When OSiO(a) → SiO(a) + O(a) on NiAl(110)-Al/Ni is calculated with RPBE//rev-vdW-DF2, the energy barrier for the surface reaction from the adsorbed initial state is 1.09 eV.
We ran HSE06 on r²SCAN geometries on a Ga atom (bonded to 4 O; 2.67 Å from the defect) at an O vacancy (charge +2; the missing O was bonded to 2 Ga and 1 Zn; nearest metals Ga at 2.1 Å, Ga at 2.7 Å, Zn at 2.7 Å, Ga at 3.4 Å and Zn at 3.9 Å) in amorphous InGaZnO4 (cooled at 270 K/ps) (remark: such values missed their lab check; a learned potential made the glass) and found that its gallium-71 quadrupolar coupling C_Q is -24.2 MHz.
We ran r²SCAN+rVV10 on the reaction [CHO2]* + Ru(tmm)(CO)3 → [CHO2]Ru(tmm)(CO)2* + CO (Ru(tmm)(CO)3 = tricarbonyl(trimethylenemethane)ruthenium) at a full inhibitor layer of HCOOH (bound by HCOOH → CHO2* + ½ H2; 7.6 per nm²), less one molecule per cell, on bare Ru(0001) (1.57 nm² cell) (remark: not checked against measurements; from a constrained structure, not a true saddle) and found that its TS energy relative to separated reactants is 1.89 eV and its activation barrier relative to the adsorbed state is 2.73 eV.
When a wurtzite Ga₀.₆₇Sc₀.₃₃N(0001) capacitor with short-circuited Al(111) electrodes (8 cation planes thick, ordered alloy with zigzag chains of the rarer cation, fcc Al strained to fit the film, single domain) is calculated with LDA on r²SCAN+rVV10 geometries (remark: not checked against measurements; an electrode reconstructed; an interface reacted), the internal electric field along the film normal (positive along the polarization) is 1.1 MV/cm.
When (0001) cleavage with N occupying interstitial sites on the fracture plane in cobalt metal (P6₃/mmc, No. 194) (4.78 N per nm² or 1 per 4 primitive cells of the plane, neutral cell, cut between atomic planes 1.98 Å apart) is calculated with RPBE on rescaled PBEsol geometries (remark: not checked against measurements), the relaxed ΔW_sep per N atom (bulk-to-surface E_seg, negative if embrittling) is -1.05 eV, the relative change in relaxed W_sep vs. the pure crystal is -20.1 % and the relaxed W_sep (total for the two surfaces) is 3.03 J m⁻².
We ran r²SCAN on a Pd-vacancy complex (Pd(Al)–Va(Al)) in aluminium (Fm3̄m, No. 225) (in the lowest form on its migration path) (remark: a rival form or path lies close; the same calculation in PBEsol missed its lab check) and found that its lowest eigenvalue of the elastic dipole tensor (positive for lattice expansion) is -6.0 eV, its median of the three elastic dipole tensor eigenvalues (positive when the crystal tends to expand) is -4.3 eV and its highest principal component of the elastic dipole tensor, P_max (positive for expansion of the host) is -3.9 eV.
We ran r²SCAN+rVV10 on Ga(acac)3 adsorbed on α-cristobalite SiO2(101) with 4.9 single silanols per nm² (coverage 0.61 per nm², intact) and found that its substrate deformation energy E_def,sub is 0.36 eV, its adsorbate deformation energy is 0.11 eV, its interaction energy (E_int) of the distorted fragments, adsorbate and surface is -1.89 eV and its ΔEc,nl on adsorption (nonlocal dispersion term) is -0.65 eV.
We ran r²SCAN + a wind-force scattering model on the Al solute–vacancy exchange jump into a neighboring Ta site of tantalum metal (Im3̄m, No. 229) (2.86 Å jump with fractional vector 0.5, 0.5, 0.5) (remark: this method missed its lab check; its sign is often wrong in transition metals) and found that its electron-wind parameter K = ρZ_wind for I ∥ jump vector, counted negative when the wind drives the atom along the electron flow is 71 uOhm cm.
We ran r²SCAN on an added chlorine atom in amorphous Ta₃₆Si₁₄N₅₀ (mean over cells) (remark: not checked against measurements; a most stable site has a host atom moved to another place, and a lower one may have been missed; the glass itself settled at a site, which makes this unsure; leaves out a cell with no converged saddle; a learned potential made the glass) and found that its zero-point correction to the activation energy of diffusion is 0.01 eV.
We ran scalar-relativistic ωB97M-V on an isolated pair of neutral V and Hg atoms (lowest electronic state found, relative to the separate atoms) (remark: not checked against measurements) and found that its interatomic potential at 0.7 Å is 748.8 eV, its interatomic potential at 0.8 Å is 440.3 eV, its interatomic potential at 0.9 Å is 270.1 eV, its interatomic potential at 1 Å is 171.2 eV, its interatomic potential at 1.1 Å is 111.2 eV and its interatomic potential at 1.2 Å is 73.73 eV.
We ran HSE06 on r²SCAN geometries on an O atom (neighbours Zn at 1.94 Å (which has 4 O), In at 2.03 Å (5 O), Zn at 2.06 Å (4 O), Zn at 2.09 Å (6 O); 2.53 Å from the defect) at interstitial H (charge -1; as H on metal; nearest metals Zn at 1.7 Å, Zn at 1.7 Å, Zn at 2.9 Å, In at 2.9 Å and Zn at 3.1 Å) in amorphous In-Zn-O with In:Zn = 1:3 (remark: such values missed their lab check; a learned potential made the glass; usually not the lowest form at this charge) and found that its ¹⁷O quadrupole coupling C_Q (eQV_zz/h) is -3.24 MHz and its EFG asymmetry parameter η is 0.77.
When an O atom (bonded to 1 Ga and 3 Zn; 3.57 Å from the defect) at an O vacancy holding one H (charge -1; as H on metal; the missing O was bonded to 1 In and 3 Zn; nearest metals Zn at 1.6 Å, Zn at 1.8 Å, In at 2.0 Å, Zn at 2.2 Å and Zn at 3.1 Å) in amorphous multicomponent oxide with In, Ga and Zn cations in a mole ratio of 5:1:6 is calculated with r²SCAN (remark: not checked against measurements; a learned potential made the glass; it may ionize in a larger cell; metals trap two of the electrons, and in HSE06 such forms are almost never as stable as charge +1; without the cell's charged background, about 0.2 eV higher per unit of positive charge; with the core hole its sign may differ), the initial-state ΔBE(O 1s) vs. the O mean in the defect-free film is 0.43 eV and the O 1s BE shift (initial state only, same atom, defective minus pristine) is -0.36 eV.
When wurtzite AlN co-doped with Zn (8.33% of cation sites) and Hf (8.33% of cation sites) ((0001) film at +3% biaxial strain, one quasi-random Al40Zn4Hf4N48 cell) is calculated with r²SCAN (remark: the same calculation in r2SCAN+rVV10 missed its lab check), the basal-plane high-frequency permittivity ε∞,11, 3 ∥ c is 4.67 and the extraordinary component of the high-frequency dielectric tensor, E ∥ c is 4.91.
We ran HSE06 on Al-site K in ordered In₀.₁₂₅Al₀.₈₇₅N (Cm, No. 8) (an ordered alloy, on the 2a site with 4 N neighbours at a mean 1.91 Å) (remark: this charge state isn't settled) and found that its nearest-neighbour K–N distance, charge state +1 is 2.39 Å, its distance of the K atom from the lattice site, charge +1 is 0.04 Å, its nearest-neighbour K–N distance, charge state -1 is 2.36 Å, its distance of the K atom from the lattice site, charge -1 is 0.17 Å, its nearest-neighbour K–N distance, charge state -2 is 2.39 Å and its distance of the K atom from the lattice site, charge -2 is 0.14 Å.
We ran r²SCAN on Al on Ca's site paired with one Ca vacancy in Al2Ca (Fd-3m) (remark: this method missed its lab check on diffusion in compounds) and found that its Em is 1.06 eV and its activation energy for diffusion (formation + migration), stoichiometric crystal at 300 °C is 3.84 eV.
We ran r²SCAN+rVV10 on the reaction Hf(NMe2)4 → C8H23HfN4* + H* (by C-H scission, on the surface's metal atoms; Hf(NMe2)4 = tetrakis(dimethylamido)hafnium) at a full inhibitor layer of butanal (bound by butanal → C4H7O* + ½ H2; 5.6 per nm²), less one molecule per cell, on clean TiN (100) facet (1.78 nm² cell) (remark: an unconfirmed saddle) and found that its interatomic distance between the reacting carbon and hydrogen atoms at the transition state is 1.96 Å, its interatomic distance between the reacting hydrogen and titanium atoms at the transition state is 2.17 Å and its interatomic distance between the reacting carbon and titanium atoms at the transition state is 2.40 Å.
We ran HSE06-D3//r²SCAN+rVV10 on InCl3 adsorbed on hydroxylated monoclinic HfO2(-111), with 2.3 terminal OH and 2.3 bridging OH per nm² (coverage 0.76 per nm², intact) (remark: not checked against measurements; counts from the monomer, though the vapour can be largely dimers) and found that its adsorption energy (negative if bound) is -2.94 eV.
We ran transition-state theory on r²SCAN+rVV10 on the reaction SiHCl3(g) → SiHCl2* + Cl* (dissociative adsorption; SiHCl2 goes to the Ge atom and Cl to the Si atom) at the two atoms of one dimer (bare Si and bare Ge) on otherwise hydrogen-covered silicon (001)-(2×1) surface (2.36 nm² cell) (remark: this method missed its lab check on barriers) and found that its log10 k_ads→TS (k in s⁻¹) at 800 °C is 10.6 and its log10 k_ads→TS (k in s⁻¹) at 1000 °C is 10.8.
We ran HSE06 on self-trapped holes (a peroxide at charge +2) in amorphous Ga-Zn oxide (Ga:Zn = 1:5) (mean over sites at the top of the valence band) (remark: a learned potential made the glass; not checked against measurements, and a related check on crystals missed) and found that its trap depth Ec − Et (0/+2) is 1.92 eV and its trap level Et − Ev (0/+2) is 0.61 eV.
When Rh_2/H:Ge(100)-(2×1), each dimer atom singly H-capped (lowest form found, including any reaction with the surface) is calculated with r²SCAN+rVV10 (remark: may include a change of the surface itself; it reacts with the surface, and a lower structure may well be missing), the minimum intra-cluster Rh-Rh bond length is 2.70 Å, the minimum distance to surface H atoms is 1.70 Å, the qB(cluster) is -0.56 e, the sum of the Hirshfeld spin moments of the cluster atoms is 0.0 μB and the adhesion energy relative to the free cluster frozen in its supported geometry (positive = bound) is 7.28 eV.
When a Ga atom (neighbours O at 1.79, 1.87, 1.87 and 1.90 Å; nearest metal Ga at 3.03 Å; 4.38 Å from the defect) at an O vacancy (charge +1; the missing O was bonded to 1 In, 1 Ga and 2 Zn; nearest metals Ga at 1.8 Å, Zn at 2.2 Å, In at 2.5 Å, Zn at 2.6 Å and Zn at 3.2 Å) in amorphous multicomponent oxide with In, Ga and Zn cations in a mole ratio of 1:1:4 is calculated with r²SCAN (remark: a learned potential made the glass; this form is never the stable one in HSE06), the s contribution to the local spin moment in the PAW sphere is 0.006 electrons, the p spin population ρp inside the atom's PAW sphere is 0.006 electrons and the spin-up minus spin-down d occupation in the atom's PAW sphere is 0.002 electrons.
We ran PBEsol ΔSCF on r²SCAN+rVV10 geometries on a surface O atom (bonded to H and 2 Zn; accepting an H bond from O; 0.2 Å above the adsorbate-free surface's top heavy atom) beside reacted acetic acid (split into C2H3O2 (on Zn) and H (on O)) on hydroxylated wz-ZnO(0001) (5.6 μ-OH nm⁻²) (coverage 0.92 per nm²) (remark: the slab has an unscreened polarization field; the slab's own field lowers the top's lines by roughly 0.2 eV against the substrate's; other products may be lower) and found that its O 1s XPS binding energy referred to the vacuum level of the surface before adsorption and calibrated to a single measured peak is 534.79 eV and its EB(O 1s) − EB(substrate O 1s) is 1.26 eV.
When C trapped at a vacancy of Ti in TiSi2 (Fddd) (C next to 4 Si) is calculated with r²SCAN, the C Bader charge is -2.62 e and the carbon atomic volume V from Bader partitioning is 14.4 Å3.
We ran r²SCAN+rVV10 on Pca2_1 HfO₂:Sn with 3.12% Sn on the cation sublattice and 1.56% uncompensated O vacancies on the O sublattice (stress-free, one quasi-random Hf31SnO63 cell, uniform polarization reversal with oxygen crossing the cation planes, through Pbcm) (remark: not checked against measurements) and found that its energy barrier for polarization reversal is 156.4 meV per formula unit, its ΔE(reversed − initial), same dopant site occupancy is 0.0 meV per formula unit and its spontaneous polarization Ps (half the switched charge along c) is 67.5 μC/cm2.
When a surface Si atom (bonded to 4 Ni and Si, and to O of the adsorbate; level with the adsorbate-free surface's top heavy atom) beside intact adsorbed EtOH on clean NiSi(010) (Pnma setting, b the shortest axis) (coverage 0.89 per nm²) is calculated with r²SCAN+rVV10 (remark: the thin slab distorts; the surface is metastable, as it has a lower form), the smallest bonded Si–Ni distance is 2.23 Å, the longest Si–Ni bond length is 2.41 Å, the Si–Si bond length is 2.45 Å and the d(Si–O_ads) is 1.85 Å.
We ran r²SCAN on r²SCAN+rVV10 geometries on the reaction Si-CH3 + H2 → Si-H + CH4 of one molecule with one Si-CH3 bond in hydrogenated amorphous silicon carbide (SiC:H) with 42% H (modelled as Si40C44H60) (at one 1.88 Å bond picked as typical, with the attacked Si bonded to 4 C, and the leaving C to 3 H and 1 Si at angles of 106°, 108° and 120° to the bond) (remark: the same calculation in r2SCAN+rVV10 missed its lab check on reaction energies; the glass is a bond-switching model) and found that its reaction energy E_rxn (w.r.t. the isolated molecule and bare glass, by-product outgassed, negative if downhill) is -0.46 eV.
When AlF₃_ads on molybdenum (111) is calculated with rev-vdW-DF2 (remark: this method missed its lab check on binding energies), the harmonic free energy of adsorption at 10 Pa and 200 °C is -1.94 eV, the harmonic free energy of adsorption at 10 Pa and 300 °C is -1.68 eV and the harmonic free energy of adsorption at 10 Pa and 400 °C is -1.43 eV.
When the aqueous cleavage of the Si-O bond of Si(OH)2F-OSi(OH)3 (a cluster model of SiO2) by water (helped by NH4⁺) (3 further explicit waters, etchant at 1 mol/L, associative path) is calculated with ωB97M-V/SMD//B3LYP-D4 (remark: this method missed its lab check), the Gibbs free energy of activation ΔG‡ at 25 °C for the greatest climb from the reactants or any previously reached minimum is 60.5 kJ mol⁻¹, the log10(k_Eyring/s⁻¹) per bond at 25 °C with 1 mol/L etchant is 2.2 and the Eyring log(k2/M⁻¹ s⁻¹) per bond at 25 °C and infinite dilution is 2.2.
We ran r²SCAN+rVV10//rev-vdW-DF2 on HCl* + O* → OH* + Cl* on the aluminum-terminated (100) surface of RuAl (remark: the same calculation in rev-vdW-DF2 missed its lab check) and found that its ETS − EIS, with the reactants adsorbed separately as the initial state is 0.10 eV.
When glide by [101̄] on the (101) slip plane of stannic oxide (P4₂/mnm, No. 136) (between atomic planes 1.03 Å apart) is calculated with LDA on r²SCAN geometries (remark: not checked against measurements), the unstable stacking energy, atoms relaxed only perpendicular to the fault plane is 3267 mJ/m².
When the gas-phase oxidative addition Pt(CH3)2(cod) + H2O → PtH(CH3)2(cod)(OH) (cod: 1,5-cyclooctadiene) is calculated with ωB97M-V//ωB97X-D3(BJ), the Eckart tunnelling factor κ at 100 °C for the highest TS is 2.5, the Eckart tunnelling factor κ at 200 °C for the highest TS is 1.7, the Eckart tunnelling factor κ at 300 °C for the highest TS is 1.4 and the Eckart tunnelling factor κ at 400 °C for the highest TS is 1.3.
We ran r²SCAN on carborundum (F4̄3m, No. 216) (in tension along [100], other stresses relaxed) and found that its lateral strain ε_lat parallel to [010] at 30% axial extension is -1.5 %, its lateral strain ε_lat parallel to [010] at 32.5% axial extension is -1.3 %, its lateral strain ε_lat parallel to [010] at 35% axial extension is -1.2 %, its lateral strain ε_lat parallel to [010] at 37.5% axial extension is -1.0 % and its lateral strain ε_lat parallel to [010] at 40% axial extension is -1.4 %.